Task: estimate the PBEsol result for cubic TaPtAl (space group F-43m) (remark: doubtful).
Answer: relative permittivity ε_r (electronic contribution, averaged over directions) 23.73, lattice thermal conductivity (κ_xx + κ_yy + κ_zz)/3 at 300 K 54.48 W/m-K, lattice thermal conductivity (κ_xx + κ_yy + κ_zz)/3 at 300 K with one isotope per element 55.15 W/m-K and mean long-wavelength refractive index 4.872

Q: What does PBEsol give for tetragonal ordered CuIn0.5Ga0.5Te2 (space group I-4) (remark: doubtful)?
A: The relative permittivity ε_r (electronic contribution, averaged over directions) is 10.91 and the mean long-wavelength refractive index is 3.304.